DFT results

## YGa (space group Cmcm), +2% uniaxial strain along [100], other dimensions held
HSE12s results
average DOS within approximately ±0.2 eV of the Fermi level: 0.672 states/eV per atom
Fermi velocity averaged over the Fermi surface: 3.263 10⁵ m/s
E_strain: 3.509 meV atom⁻¹
applied uniaxial stress (σ > 0 for tension): 2.284 GPa

## WMoRuNi (space group Pmm2), -0.8% uniaxial strain along [010]
AM05 results
average DOS within approximately ±0.2 eV of the Fermi level: 0.936 states/eV per atom
Fermi velocity averaged over the Fermi surface: 3.443 10⁵ m/s
E_strain: 1.087 meV atom⁻¹
applied uniaxial stress (σ > 0 for tension): -3.324 GPa

## Ba2PdNiSb2 (space group P-6m2), -1.2% biaxial strain in the (0001) plane
r²SCAN results
net spin moment: 0.07 μ_B/atom

## MoReSe4 (space group P-6m2)
LDA results
calculated band gap: 0.00 eV

## Au2Pb3 (space group P63/mmc), +0.5% biaxial strain in the (0001) plane
vdW-DF results
average DOS within approximately ±0.2 eV of the Fermi level: 0.546 states/eV per atom
E_strain: 0.524 meV atom⁻¹
average of the two in-plane principal stresses (tension taken as positive): 0.220 GPa

## Pb4Sn4Se2Te3S3 (space group Pm)
GGA-PBEsol results
mean atomic volume: 29.0 A^3/atom

## TiCoRhSi (space group Cmmm)
GGA-PBEsol results
average DOS within approximately ±0.4 eV of the Fermi level: 0.654 states/eV per atom

## In2BSbAs2 (space group Imm2)
OFR2 results
calculated band gap: 0.00 eV

## Hf2Co3Fe (space group R-3m)
SevenNet-l3i5 (machine-learned potential) results
ΔHf: -0.42 eV atom⁻¹

## Co3PdMn2 (space group Amm2)
HSE results
net spin moment: 2.16 μ_B/atom

## Hg4ZnS4Se (space group R3m)
Stillinger-Weber (force field) results
incompressibility: 70 GPa

## SnSb2Te4 (space group R-3m)
r2SCAN+rVV10 results
calculated minimum direct energy gap: 0.371 eV